When lead substituting for aluminum (site 3 of 5) in tetragonal Al7Ba2Ge [No. 115] (1 in every 28 substituted) is calculated with HISS, the density of states within about 0.4 eV of the Fermi level is 0.211 states/eV per atom.